Computed values

1. Ba2PdPH (P21/m, monoclinic), (010) surface, 6.6-Å-thick slab: HSE06 ionisation energy 2.9 eV
2. ScSbTe (I4/mmm, tetragonal), (100) surface, 4.1-Å-thick slab: PBEsol ionisation energy 4.9 eV
3. BeHgZnTe3 (Imm2, orthorhombic), (010) surface, 6.4-Å-thick slab: sX-LDA ionisation energy 5.5 eV
4. ordered InSe0.75S0.25, nanosheet: PBEsol+D3 (remark: doubtful) ionisation energy 5.9 eV
5. MgZn2Te3 (C2221, orthorhombic), (110) surface, 17.7-Å-thick slab: HSE06 ionisation energy 6.1 eV
6. SrCO3 (Ama2), (110) surface, 10.7 Å film: PBEsol ionisation energy 5.7 eV
7. YAlO3 (Pnma), (001) surface, 10.3 Å film: optB88-vdW ionisation energy 6.2 eV
8. SrZnOTe (Cmc21), (100) surface, 8.5 Å film: HISS ionisation energy 5.6 eV
9. LiSeAsS (Cm), (010) surface, 7.9 Å film: PBEsol ionisation energy 5.3 eV
10. CsRbHOCl (Cm), (010) surface, 10.8 Å film: N12 ionisation energy 3.6 eV
11. RbIO3 (Pmn21, orthorhombic), (100) surface, 12.6-Å-thick slab: PBEsol ionisation energy 6.0 eV
12. Fr2MgF4 (I4/mmm), (100) surface, 10.5 Å film: HISS ionisation energy 7.8 eV